DFT results

crystal, space group, system, functional, result
tetragonal CdZnSe2, I-42d, "Li incorporated on the Zn sublattice, optimal growth conditions for forming the defect", r2SCAN+rVV10 with HSE06 band edges, formation energy with Fermi level in mid gap 0.22 eV
monoclinic MgZn2(AsO4)2, P21/c, "Mo incorporated on the As sublattice, optimal growth conditions for forming the defect", r2SCAN with HSE06 band edges, formation energy with Fermi level at valence band top (charge +1) -2.38 eV; formation energy with Fermi level at valence band top (charge 0) 1.59 eV; formation energy with Fermi level at valence band top (charge -1) 5.86 eV
diamond-cubic silicon, -, "migration of the vanadium interstitial, 2+ charge state, unpaired electrons: 3", DFT-HSE06, migration barrier (in all three dimensions) 1.55 eV
rhombohedral aluminum carbide, R-3m, "C on the Al site, 6c site (0, 0, 0.13), most favorable growth conditions for this defect", r2SCAN with HSE06 band edges, formation energy with Fermi level in mid gap 3.88 eV